Computed values

Q: What does r²SCAN+rVV10 give for H2O adsorbed on a full inhibitor layer of ethanol (bound by EtOH → C2H5O* + ½ H2; 6.7 per nm²) on bare W(110) (1.48 nm² cell) (remark: includes a rearrangement of the surface)?
A: The nearest-neighbor distance from the molecule's O to surface W is 2.15 angstrom, the nearest-neighbor distance from the molecule's H to surface O is 1.40 angstrom, the largest O-H bond stretch on adsorption is 10 % and the net charge of the adsorbed molecule by Bader charge analysis is 0.00 e.